Simulation summary

Compound & System & Theory & Remark & Result \\
\hline
gaseous Pt(PF3)3 & name: tris(trifluorophosphine)platinum & G0W0@ωB97X-D3(BJ)//ωB97X-D3(BJ) & not checked against measurements & negative of the energy of occupied level 13 relative to vacuum, counted from the highest, degenerate levels grouped 40.0 eV \\
gaseous Sc(NMe2)3 & name: tris(dimethylamido)scandium & G0W0@ωB97X-D3(BJ)//ωB97X-D3(BJ) & not checked against measurements & negative of the energy of occupied level 13 relative to vacuum, counted from the highest, degenerate levels grouped 26.6 eV; negative of the energy of occupied level 14 relative to vacuum, counted from the highest, degenerate levels grouped 37.4 eV \\
gaseous Mo(CO)4(PH3) & name: tetracarbonyl(phosphine)molybdenum & G0W0@ωB97X-D3(BJ)//ωB97X-D3(BJ) & not checked against measurements & negative of the energy of occupied level 13 relative to vacuum, counted from the highest, degenerate levels grouped 18.4 eV; negative of the energy of occupied level 14 relative to vacuum, counted from the highest, degenerate levels grouped 18.7 eV; negative of the energy of occupied level 15 relative to vacuum, counted from the highest, degenerate levels grouped 21.8 eV; negative of the energy of occupied level 16 relative to vacuum, counted from the highest, degenerate levels grouped 33.6 eV; negative of the energy of occupied level 17 relative to vacuum, counted from the highest, degenerate levels grouped 34.3 eV \\